low-density a-InGaZnO$_4$ (ρ = 5.53 g/cm³), In atom (bonded to 5 O; 3.87 Å from the defect) at an O vacancy holding one H (charge +1; as H on metal; the missing O was bonded to 2 In and 1 Ga; nearest metals In at 2.0 Å, In at 2.2 Å, Ga at 2.9 Å, Ga at 3.1 Å and Zn at 3.2 Å) by HSE06 on r2SCAN geometries (remark: such values missed their lab check, which had only other elements; a learned potential made the glass) → C_Q (e²qQ/h) of ¹¹⁵In -244 MHz